{"formula": "film of RuAl(110) on Zr-ended CaZrO3(010)", "xc": "r2SCAN+rVV10", "remark": "this method failed a lab check: a work of adhesion's change between two substrates", "work of separation [J/m²]": 1.47, "work of adhesion (at most twice the metal's surface energy) [J/m²]": 1.47, "contact angle [degrees]": 117}
{"formula": "P42/ncm AuI(001) with a P42/mnm TiO2(100) overlayer", "xc": "r2SCAN+rVV10 with HSE06 band edges", "valence offset (film less substrate) [eV]": -2.90, "conduction offset (film less substrate) [eV]": -1.63}
{"formula": "Pm-3n V3Sn(110)/Pm-3m BaSnO3(110) junction", "xc": "r2SCAN+rVV10", "remark": "this method failed a lab check: work of separation", "work of separation [J/m²]": 3.90}
{"formula": "Cmcm YGe3(021)/Fm-3m Cu(100) junction, fit 2", "xc": "r2SCAN+rVV10", "work of separation [J/m²]": 2.27, "shortest distance across [Å]": 2.24, "contact potential [eV]": -0.101}
{"formula": "P63/mmc Cr2AlC(0001) on P42/nmc HfO2(001), fit 2", "xc": "r2SCAN+rVV10", "remark": "this method failed a lab check: work of separation", "work of separation [J/m²]": 2.49}
{"formula": "Fm-3m NaF(100) on P-421m BaTe3(100)", "xc": "r2SCAN+rVV10 with HSE06 band edges", "valence offset (film less substrate) [eV]": -2.99, "conduction offset (film less substrate) [eV]": 4.46}
{"formula": "C2/m Sc2Si2O7(110) with a Fm-3m CaF2(111) overlayer", "xc": "r2SCAN+rVV10 with HSE06 band edges", "valence offset (film less substrate) [eV]": -1.92, "conduction offset (film less substrate) [eV]": 1.18}
{"formula": "I4mm BaSrTi2O6(100) [perovskite (110)]/F-43m CdTe(110) junction", "xc": "r2SCAN+rVV10", "work of separation [J/m²]": 0.576, "shortest distance across [Å]": 2.23, "interface dipole [eV]": -0.755}
{"formula": "a-Al2O3–V3Ta interface", "xc": "r2SCAN with HSE06 band edges", "remark": "a learned potential made the glass; doubtful", "hole barrier [eV]": 4.57}
{"formula": "F-43m GaSb(110)/Fm-3m RbH(110) junction, fit 3", "xc": "r2SCAN+rVV10", "work of separation [J/m²]": 0.981, "shortest distance across [Å]": 1.66, "interface dipole [eV]": 3.79}
{"formula": "Ca/GaP(100) Schottky junction", "xc": "DFT (r2SCAN)", "interface energy [J/m²]": -2.74}
{"formula": "Fm-3m RbI(110) with a F-43m CdTe(110) overlayer", "xc": "r2SCAN+rVV10 with HSE06 band edges", "valence offset (film less substrate) [eV]": 1.15, "conduction offset (film less substrate) [eV]": -2.17}
{"formula": "CrW4", "sg": "I4/mmm, tetragonal", "xc": "DFT (r2SCAN)", "calculated band gap [eV]": 0.0}
{"formula": "I-42d AgInSe2(110) on Fm-3m CsF(110)", "xc": "r2SCAN+rVV10", "work of separation [J/m²]": 0.618, "shortest distance across [Å]": 2.08, "interface dipole [eV]": 2.20}
{"formula": "B2F4 (diboron tetrafluoride)", "sg": "P21/c, monoclinic", "xc": "r2SCAN+rVV10", "remark": "relaxed again to a b axis 12% shorter than its try's", "work of adhesion to Ag(001) by r2SCAN+rVV10 [J/m²]": 0.17, "energy of the interface with Ag(001) by r2SCAN+rVV10 [J/m²]": 1.27, "wetting ratio with Ag(001) by r2SCAN+rVV10": 0.07}
{"formula": "Fm-3m Pt(111)/Pnma BiF3(100) junction", "xc": "r2SCAN+rVV10", "remark": "this method failed a lab check: work of separation", "work of separation [J/m²]": 0.812}
{"formula": "bilayer TiGeTe", "xc": "r2SCAN+rVV10", "normal stiffness [GPa/nm]": 37.1, "shear stiffness [GPa/nm]": 34.4, "gap between the layers' outermost nuclei [Å]": 2.99}
{"formula": "Al2Si8C9O", "sg": "P3m1, trigonal", "xc": "r2SCAN+rVV10", "shear modulus [GPa]": 161, "Young's modulus [GPa]": 384}
{"formula": "P21 HfZrO4(001) [ferroelectric hafnia (100)]/Fm-3m RbBr(100) junction", "xc": "r2SCAN+rVV10", "work of separation [J/m²]": 0.504, "shortest distance across [Å]": 2.91, "interface dipole [eV]": 1.79}
{"formula": "junction between AlGaN (Al fraction 0.25) and AlN, pseudomorphic on Al0.625Ga0.375N(10−10)", "xc": "HSE06+SOC", "remark": "this method failed a lab check: barrier for holes", "hole barrier from the first layer into the second [eV]": 0.697}
{"formula": "P63/m Ba4Ta2O9(10-10) with a Pnma SrH2(011) overlayer", "xc": "r2SCAN+rVV10 with HSE06 band edges", "valence offset (film less substrate) [eV]": 0.879, "conduction offset (film less substrate) [eV]": -0.511}
{"formula": "Ti(11-20)/1L-SnS2", "xc": "r2SCAN+rVV10 with HSE06 band edges", "remark": "the sheet didn't stay whole; this method failed a lab check: a barrier's change between two contacts, against spectra", "electron barrier [eV]": 0.178, "hole barrier [eV]": 2.29}
{"formula": "Fm-3m Ni(100)/R-3c Al2O3(01-12) Schottky contact, fit 2", "xc": "r2SCAN+rVV10 with HSE06 band edges", "remark": "this method failed a lab check: a barrier's change between two metals on one substrate", "electron barrier [eV]": 4.10, "hole barrier [eV]": 4.10, "experimental value": "Ni on Al2O3 (amorphous): Schottky barrier for electrons 2.9 eV (film, ALD oxide, Ni/Al2O3/Ni diodes, Fowler-Nordheim tunnelling)"}
{"formula": "P-3m1 CaO2H2(0001) on P-3m1 CaZn2As2(0001)", "xc": "r2SCAN+rVV10", "work of separation [J/m²]": 0.447, "shortest distance across [Å]": 2.11, "interface dipole [eV]": -2.22}
{"formula": "Pmmn Ag3Sn(100)/Pmc21 AlGaN2(010) [wurtzite (10-10)] junction", "xc": "r2SCAN+rVV10", "shortest distance across [Å]": 2.18, "interface dipole [eV]": -0.0855}
{"formula": "Fm-3m Pd(100)/Pm-3m KMgF3(100) junction", "xc": "r2SCAN+rVV10", "remark": "this method failed a lab check: work of separation", "work of separation [J/m²]": 0.717}
{"formula": "film of Re(0001) on bixbyite-type In2O3(110)", "xc": "r2SCAN+rVV10", "spacing [Å]": 1.58}
{"formula": "WTi3O", "sg": "Pm-3m, cubic", "xc": "DFT (r2SCAN)", "density [g/cm³]": 8.20, "energy above competing phases [meV/atom]": 167, "cohesive energy [eV/atom]": 6.04, "states at Fermi level [per eV per atom]": 1.04}
{"formula": "Zn2BeP2", "sg": "I41/amd, tetragonal", "xc": "DFT (r2SCAN)", "formation energy [eV/atom]": -0.3}
{"formula": "Ta5N9H2", "sg": "C2/m, monoclinic", "xc": "DFT (r2SCAN)", "volume [Å³/atom]": 12}
{"formula": "HfNF", "sg": "I41md, tetragonal", "xc": "DFT (r2SCAN)", "density [g/cm³]": 7.82, "cohesive energy [eV/atom]": 6.61}
{"formula": "junction between InGaAs (In fraction 0.5625) and AlAsSb (Sb fraction 0.3125), pseudomorphic on In0.375Al0.625As(001)", "xc": "HSE06+SOC", "electron barrier from the first layer into the second [eV]": 0.773, "hole barrier from the first layer into the second [eV]": 0.199, "calculated first layer's gap [eV]": 0.625, "calculated second layer's gap [eV]": 1.60}